When the Al3 Cu1 Er3 Si2 (11-21) surface in P-62m is calculated with r2SCAN, the surface energy is 1.35 J/m².

When the As2 S6 Te1 (71-2) surface in C2/m is calculated with r2SCAN+D4 (remark: perhaps lowered by a distortion), the surface energy is 0.19 J/m².

We ran r2SCAN on the Hg1 La2 O2 S2 (20-1) surface in C2/m and found that its surface energy is 0.61 J/m².

We ran r2SCAN+rVV10 on the Cu2 In2 S5 Zn1 (010) surface in Cm and found that its surface energy is 0.70 J/m².

We ran r2SCAN on the As4 Fe1 Ni1 (010) surface in P21/c and found that its surface energy is 1.16 J/m².

When the Al9 Ir2 La1 (210) surface in I41/amd is calculated with r2SCAN, the surface energy is 1.24 J/m².

When the (01-11) surface of Co2Ga2Ge in P-3m1 (no spin) is calculated with r2SCAN+rVV10, the surface energy is 1.66 J/m².

When the Pa1 Pt3 (10-12) surface in P63/mmc is calculated with r2SCAN, the surface energy is 1.69 J/m².

We ran vdW-DF-cx on the (001) surface of HfTe3 in P21/m and found that its surface energy is 0.22 J/m².

When the B2 Nb3 (201) surface in P4/mbm is calculated with PBEsol, the surface energy is 3.10 J/m².

When the C1 Sb31 Si16 Zn16 (201) surface in C2 is calculated with r2SCAN, the surface energy is 0.65 J/m².

We ran r2SCAN on the Ag16 Cu8 O32 P7 Pd1 (100) surface in P1 (remark: perhaps lowered by a distortion) and found that its surface energy is 0.45 J/m².

We ran r2SCAN on the (211) surface of Ca15MgGe16N32 in I-4 (remark: may be polar) and found that its surface energy is 1.88 J/m².

We ran r2SCAN on the Nd2 O4 Pt1 (311) surface in Cmce and found that its surface energy is 1.20 J/m².

When the Au1 Pd4 (231) surface in I4/m is calculated with r2SCAN, the surface energy is 1.59 J/m².

When the (20-1) surface of Ir32In15AlB32 in C2/m is calculated with r2SCAN, the surface energy is 1.78 J/m².